Relaxed structures from a DFT study of these cases:
- cleavage on the (311) plane of TiC (Fm-3m)
- the (311) surface of TiC (Fm-3m); cut between atomic planes 0.65 Å apart, with C outermost on one side and Ti on the other

They can include metastable forms, forms that only their symmetry keeps from distorting, and reference structures, such as a clean host or a free molecule. Many lattices were held, and may come from another functional. Learned potentials proposed many of the starting structures, and made any amorphous part.

A slab (24 C and 24 Ti atoms, net moment 2.8 μB), relaxed in r2SCAN with the first 12 atoms held:
48
Lattice="1.53 5.0743 0 -6.1198 0 0 0 0 27.5" pbc="T T F"
C -3.06 0 12.121
C 0 0 12.121
Ti -4.59 1.384 12.774
Ti -1.53 1.384 12.774
C -3.06 2.768 13.426
C 0 2.768 13.426
Ti -4.59 4.152 14.079
Ti -1.53 4.152 14.079
C -4.59 0.461 14.731
C -1.53 0.461 14.731
Ti -3.06 1.845 15.383
Ti 0 1.845 15.383
Ti -3.056 2.881 6.42
Ti 0.004 2.881 6.42
C -4.586 4.142 6.858
C -1.527 4.142 6.858
Ti -4.588 0.425 7.649
Ti -1.528 0.425 7.648
C -3.058 1.838 8.139
C 0.002 1.839 8.139
Ti -4.589 3.21 8.933
Ti -1.528 3.211 8.932
C -3.059 4.617 9.495
C 0.002 4.618 9.495
Ti -3.059 0.91 10.208
Ti 0 0.908 10.208
C -4.589 2.307 10.806
C -1.529 2.308 10.808
Ti -3.059 3.684 11.501
Ti -0.001 3.684 11.501
C -4.593 3.222 16.061
C -1.525 3.231 16.051
Ti -3.046 4.64 16.67
Ti -0.014 4.621 16.662
C -3.077 0.933 17.367
C 0.007 0.916 17.395
Ti -1.538 2.31 17.942
Ti -4.591 2.364 17.882
C -3.085 3.676 18.675
C 0.042 3.685 18.738
Ti -0.017 0.042 19.241
Ti -1.446 5.036 19.244
C -1.544 1.437 19.96
Ti -3.036 2.73 20.447
C -4.675 1.195 20.63
Ti -0.163 2.728 20.574
C -4.069 0.084 21.154
C -1.712 4.118 21.286
